Task: estimate the PBEsol result for Al2ZnSc2 (P4/mbm).
Answer: N(E) within ~0.4 eV of E_F 0.536 states/eV per atom